Simulation summary

Crystal	System	Theory	Remark	Thermochemical threshold at 0 K [eV]
the gas-phase dissociative electron attachment e⁻ + InMe(NHMe) → In(NHMe) + CH3⁻	-	PBE0-D3(BJ)//ωB97X-D3(BJ)	not checked against measurements	0.91
the gas-phase dissociative ionization e⁻ + SnCl2(NMe3) → SnCl(NMe3)⁺ + Cl + 2 e⁻	-	ωB97M-V//ωB97X-D3(BJ)	not checked against measurements	10.10
gas-phase dissociative ionization e⁻ + SiH2(thf) → SiH2 + THF⁺ + 2 e⁻	thf: tetrahydrofuran	CCSD(T)//ωB97X-D3(BJ)	not checked against measurements	10.33
gas-phase dissociative ionization e⁻ + TaCl4(NEt2) → TaCl3(NEt2) + Cl⁺ + 2 e⁻	-	r2SCAN-D4//ωB97X-D3(BJ)	not checked against measurements	16.91